{"compound": "Mg₂P₂Zn", "space_group": "P3m1, no. 156", "method": "DFT (r2SCAN)", "shear modulus μ [GPa]": 34, "E-modulus [GPa]": 89}
{"compound": "Ta", "space_group": "Im-3m", "method": "DFT (r2SCAN)", "shear modulus μ [GPa]": 67, "E-modulus [GPa]": 181, "lab value": "shear modulus 68.9 GPa (fiber), Young's modulus 186.33 GPa (0.08 mm wire)"}
{"compound": "(201) calcium orthovanadate surface", "space_group": "C2/m, no. 12", "method": "DFT (r2SCAN)", "E_ads(H) on an anion [eV]": 0.25}
{"compound": "(0001) CO₂Ti₆ surface", "space_group": "P3̄1m, no. 162", "method": "DFT (PBEsol)", "specific surface energy [J/m2]": 2.07}
{"compound": "Cu₃Se₂TaTe₂", "space_group": "Cmm2, no. 35", "method": "r2SCAN+rVV10", "E_form [eV per atom]": -0.43}
{"compound": "(211) Ga₂Mg₄Y surface", "space_group": "P4₂/mnm, no. 136", "method": "RPBE", "remark": "on (211), next to Y", "dissociative adsorption barrier of gas-phase H₂ (RPBE) [eV]": 0.322, "RPBE activation energy for H₂* dissociation [eV]": 0.40, "DFT-RPBE transition state energy for dissociative chemisorption of H₂ [eV]": 0.32}
{"compound": "HfO₆Si₂", "space_group": "C2/c, no. 15", "method": "hybrid DFT (HSE06)", "computed band-gap energy [eV]": 7.44}
{"compound": "Co7IrPd24", "space_group": "Pm-3m", "method": "DFT (r2SCAN)", "density [g/cc]": 11.44, "energy above the convex hull of competing phases [meV/atom]": 37, "cohesive energy (E_coh) [eV per atom]": 4.32, "total density of states (TDOS) at EF [per eV per atom]": 0.76}
{"compound": "Nb3C", "space_group": "Pmmn", "system": "dilute Ta solute", "method": "DFT (r2SCAN)", "E_sol(Ta) [eV]": -0.10, "solution enthalpy ΔH_sol of Ta at the solid solubility limit [eV]": 0.06, "ΔV_rel(Ta) [Å^3]": -0.1}
{"compound": "AgGaO₄Zn₂", "space_group": "Pmn2₁, no. 31", "method": "DFT (r2SCAN)", "B0 [GPa]": 135}
{"compound": "Co11PdGa24", "space_group": "I4/mmm", "method": "DFT (r2SCAN)", "net magnetization [μ_B/atom]": 0.03}
{"compound": "(111) Cd₈Cu₁₆S₇Se₂₄Si₈Te surface", "space_group": "Cm, no. 8", "method": "DFT (r2SCAN)", "specific surface energy [J/m2]": 0.44}
{"compound": "β-gallium oxide", "system": "F interstitial", "method": "the study of a defect (r2SCAN, against HSE06's band edges)", "E_form (mid-gap Fermi level, growth conditions favoring the defect) [eV]": 2.88, "ΔEf of the interstitial (EF at mid-gap, μ of the pure element) [eV]": 0.20}
{"compound": "Ba5Nb4O15", "space_group": "P-3m1", "method": "DFT (r2SCAN)", "electron polaron level depth (E_CBM − ε_pol) [eV]": 0.93, "EST (electron) [eV]": 0.30, "depth of the self-trapped electron level on Ba [eV]": 0.00}
{"compound": "stannite Cu₂GeTe₄Zn", "system": "treated as non-magnetic", "method": "hybrid DFT (HSE06)", "computed band-gap energy [eV]": 0.50}
{"compound": "LiO₆Si₂V", "space_group": "P2₁/c, no. 14", "method": "r2SCAN+U", "largest atom-resolved magnetic moment [μB]": 1.50, "μ_0M_s [T]": 0.00, "E(lowest non-FM order) − E(FM) [meV per magnetic atom]": -16}
{"compound": "Ga₂Ru", "space_group": "Fddd, no. 70", "method": "hybrid DFT (HSE06)", "computed smallest valence-to-conduction band separation at the same k-point [eV]": 1.52}
{"compound": "CNb₂Zr", "space_group": "Cmmm, no. 65", "method": "r2SCAN+rVV10", "volume [A^3/atom]": 16.2}
{"compound": "B2 magnesium oxide", "method": "DFT (r2SCAN)", "net magnetization [μ_B/atom]": 0.00}
{"compound": "(0001) Hf₅NiSn₃ surface", "space_group": "P6₃/mcm, no. 193", "system": "treated as non-magnetic", "method": "DFT (r2SCAN)", "remark": "perhaps lowered by a distortion", "specific surface energy [J/m2]": 1.56}
{"compound": "GdThTe6", "space_group": "Pm", "method": "r2SCAN+rVV10", "B0 [GPa]": 28}
{"compound": "InNOZn", "space_group": "Pca2₁, no. 29", "method": "DFT (r2SCAN)", "E_form [eV per atom]": -0.83}
{"compound": "GeO₅Pb₃", "space_group": "P2₁, no. 4", "method": "hybrid DFT (HSE06)", "computed band-gap energy [eV]": 3.30}
{"compound": "(103) Hf₂Ni₂Pd surface", "space_group": "I4/mmm, no. 139", "system": "treated as non-magnetic", "method": "DFT (r2SCAN)", "work function [eV]": 4.42}